## reaction NH* → H* + N* on Si-terminated ZrSi2(021) (axes c < a < b)
harmonic transition-state theory on RPBE//rev-vdW-DF2 results
decadic logarithm of the forward rate coefficient in s⁻¹ at 200 °C: -0.5
decadic logarithm of the forward rate coefficient in s⁻¹ at 300 °C: 1.9
decadic logarithm of the forward rate coefficient in s⁻¹ at 400 °C: 3.6
log10(k$_{rev}$/s⁻¹) at 300 °C, per site at unit coverages: 2.0

## conversion of surface-bound Al(CH$_{3}$)$_{3}$ and MoCl$_{5}$ into surface-bound Al(CH$_{3}$)$_{3}$Cl and MoCl$_{4}$ on Mo(321)
RPBE//rev-vdW-DF2 results
remark: this method puts whole depositions too far uphill
ΔE of reaction with adsorbates at infinite separation: 0.23 eV

## (120)-oriented twin boundary within monoclinic HfO$_{2}$
r²SCAN results
remark: a lower structure may exist
closest Hf-Hf contact distance: 3.17 Å
closest Hf-O distance: 1.96 Å
closest O-O contact distance: 2.43 Å

## electron-induced heterolytic cleavage Re(O)H → ReH⁺ + O⁻ in the gas phase
ωB97M-V//ωB97X-D3(BJ) results
remark: not checked against measurements; includes a large, rough spin-orbit shift; a ground state's spin is unsure
0 K thermochemical threshold energy: 12.34 eV

## Sr-doped polar orthorhombic HfO$_{2}$ (Pca2₁) with Sr on 3.12% of cation sites and charge-compensating vacancies on 1.56% of O sites, ε$_{xx}$ = ε$_{yy}$ = -1% referred to the polar phase's (111) plane, this phase's own lowest-energy orientation, one SQS realization, Hf$_{31}$SrO$_{63}$
GGA-PBEsol results
remark: not checked against measurements
min(a$_{pc}$, b$_{pc}$, c$_{pc}$): 5.005 Å
intermediate axis length of the pseudocubic unit cell: 5.048 Å
longest cell edge in the pseudocubic setting: 5.217 Å

## amorphous In-Ga oxide (In:Ga = 3:1), Ga atom (bonded to 4 O; 3.51 Å from the defect) at an O vacancy holding two H (charge +2; as one H on metal and a hydroxyl; the missing O was bonded to 1 In and 2 Ga; nearest metals In at 1.8 Å, Ga at 1.8 Å, Ga at 2.7 Å, Ga at 2.9 Å and Ga at 3.5 Å)
LAK on r2SCAN geometries results
remark: such values missed their lab check; a learned potential made the glass
C_Q(⁷¹Ga): -14.8 MHz

## Mo$_{2}$CoB$_{2}$ (#71)
RPBE + Boltzmann transport results
remark: the same calculation in r2SCAN missed its lab check
ρ$_{ph}$ along the a axis at 373 K: 29.0 μΩ·cm
ρ$_{ph}$ along the b axis at 373 K: 22.5 μΩ·cm
electron-phonon resistivity at 373 K along [001]: 37.8 μΩ·cm
direction-averaged phonon-limited resistivity at 373 K: 28.5 μΩ·cm

## gas-phase dissociative electron attachment e⁻ + CoCl(tmeda) → CoCl⁻ + tmeda, tmeda: tetramethylethylenediamine
B2GP-PLYP-D3(BJ)//ωB97X-D3(BJ) results
remark: not checked against measurements
0 K thermochemical threshold energy: 1.30 eV

## aqueous half-reaction [VOF4(H2O)]⁻ + e⁻ ⇌ [VOF4(H2O)]²⁻
PBE0-D3(BJ)/SMD//B3LYP-D4 with 12 explicit outer waters results
remark: the method's mean absolute error on like measurements is 0.19 V
E° vs SHE: 1.02 V

## breakup of free CH$_{2}$FCF$_{2}$⁻ (a cluster of weakly interacting fragments) into the CF$_{2}$⁻ anion and neutral CH$_{2}$F, parent molecule: 1,1,2-trifluoroethyl radical
ωB97M-V//ωB97X-D3(BJ) results
remark: not checked against measurements
energy change on dissociation at 0 K: 4.39 eV

## Zr$_{2}$Ir (#140), structure optimized with r2SCAN
r2SCAN+SOC results
remark: the lattice has imaginary phonons at 295 K in one or more functionals
Fermi velocity averaged over the Fermi surface: 2.93 ×10⁵ m/s

## C$_{4}$H$_{6}$NO$_{4}$(1−) (solvent: water), singlet, protonated at amine N; ligand, in any protonation state: iminodiacetate
ωB97M-V/SMD//B3LYP-D4 with 12 explicit outer waters results
average net IAO charge on all outer waters combined: -0.45 e

## MnP-type NiSi(010) under a thin melt-quenched SiOCH layer, layer of 50 atoms per nm², mean of 2 samples, 114 Å² surface cell
PBEsol + Boltzmann transport results
remark: the same calculation in r2SCAN missed its lab check on pure metals; a learned potential made the layer
surface diffuseness 1 − p (0 = fully specular): 0.845
current-direction-averaged slope of film resistivity versus inverse thickness per surface, thick-film limit: 18.36 μΩ cm nm
thickness-normalized surface resistivity contribution, Δρ·t per surface, thick film, [100] current direction: 13.81 μΩ cm nm
thickness-normalized surface resistivity contribution, Δρ·t per surface, thick film, [001] current direction: 22.91 μΩ cm nm

## bare InP (110) substrate, O atom (bonded to C, and to In of the surface; accepting an H bond from O) of intact adsorbed acetylacetone (enol), areal coverage of 0.68 per square nanometer
PBEsol ΔSCF on r2SCAN+rVV10 geometries results
remark: not checked against measurements; less sure, as electrons probably drifted into a level that the hole pulls down
O 1s core-level shift vs. C-bonded O in gaseous Hacac: -0.09 eV

## monolayer MoS2, with one top S in 16 missing, etch step HBr(g) → Br (on 1 Mo) + H (on 2 Mo) (HBr splitting its H-Br bond, starting over Mo and S), surface area of 1.40 nm² per cell
transition-state theory on rev-vdW-DF2//r2SCAN+rVV10 results
remark: not checked against measurements
log10 of the pseudo-first-order rate constant in s⁻¹ per free site, from the gas at 1 Torr and 25 °C: 0.3
log10 of the pseudo-first-order rate constant in s⁻¹ per free site, from the gas at 1 Torr and 250 °C: 1.5
log10 of the pseudo-first-order rate constant in s⁻¹ per free site, from the gas at 1 Torr and 600 °C: 2.4
log10 of the surface reaction rate constant in s⁻¹ at 25 °C, from the adsorbed state: 5.8
log10 of the surface reaction rate constant in s⁻¹ at 250 °C, from the adsorbed state: 8.7
log10 of the surface reaction rate constant in s⁻¹ at 600 °C, from the adsorbed state: 10.2

## titanium on the gallium site with added hydrogen near the interface of a-HfO$_{2}$ on a-InGa$_{3}$Zn$_{2}$O$_{8}$, in the amorphous InGa$_{3}$Zn$_{2}$O$_{8}$, 3.0 Å away from interface 1
r²SCAN results
remark: one site in one model; includes a wider rearrangement of the stack; not checked against measurements
dissociation energy for release of a free H atom, E$_{F}$ = E$_{VBM}$ of a-InGa$_{3}$Zn$_{2}$O$_{8}$: 4.95 eV
E$_{bind}$ of H (isolated-atom reference, positive = stable against loss of the atom), E$_{F}$ at mid-gap of amorphous InGa$_{3}$Zn$_{2}$O$_{8}$: 4.09 eV
energy released on binding a free H atom, with the Fermi level at the conduction-band minimum of amorphous InGa$_{3}$Zn$_{2}$O$_{8}$: 3.24 eV